CuScCl4 (P2/m), at the lattice parameters of CuInCl4; optB88-vdW (remark: doubtful); hole mass (harmonic mean over directions) 2.192 m_e
ordered In0.75Al0.25P0.5As0.5 (Pmm2), (001) in-plane biaxial strain of +3%, no out-of-plane cell relaxation; PET-OMat-S (machine-learned potential); energy relative to the unstrained cell 17.64 meV/atom; mean in-plane stress, positive in tension 3.369 GPa
rutile titanium(IV) oxide (P42/mnm), (001) in-plane biaxial strain of +2.25%, no out-of-plane cell relaxation; PBE (remark: without LO-TO splitting); highest zone-center phonon frequency 720 cm-1; vs expt.: unstrained TiO2 (rutile, P42/mnm): highest zone-centre phonon = 826 cm⁻¹ (single crystal, B2g mode)
ordered Cd0.5Hg0.25Zn0.25S (P3m1), at the lattice parameters of Cd2HgZnSe4; r²SCAN; calculated band gap 0.7 eV